crystal	theory	remark	result
V_O filled by one H in low-density amorphous InGaZnO$_4$ (mass density 4.75 g/cm³)	DFT-HSE06	a learned potential made the glass; not checked against measurements	standard deviation over sites of the reaction energy per H of filling the vacancy from H2 gas (charge 0 when empty and +1 when filled, Fermi level at the conduction band minimum) 0.47 eV; standard deviation over sites of the reaction energy per H of filling the vacancy from H2 gas (charge +2 when empty and +1 when filled, Fermi level at the conduction band minimum) 0.44 eV
O vacancy holding two H in amorphous Ga$_2$O$_3$	DFT-r2SCAN	a learned potential made the glass; not checked against measurements	standard deviation over sites of the reaction energy per H of filling the vacancy from H2 gas (charge 0 when empty and 0 when filled, Fermi level at the conduction band minimum) 0.07 eV; standard deviation over sites of the reaction energy per H of filling the vacancy from H2 gas (charge +2 when empty and 0 when filled, Fermi level at the conduction band minimum) 0.41 eV
an O vacancy holding one H in amorphous In-Ga-Zn oxide (In:Ga:Zn = 2:3:1)	DFT-r2SCAN	a learned potential made the glass; not checked against measurements	standard deviation over sites of the reaction energy per H of filling the vacancy from H2 gas (charge 0 when empty and +1 when filled, Fermi level at the conduction band minimum) 0.37 eV; standard deviation over sites of the reaction energy per H of filling the vacancy from H2 gas (charge +2 when empty and +1 when filled, Fermi level at the conduction band minimum) 0.54 eV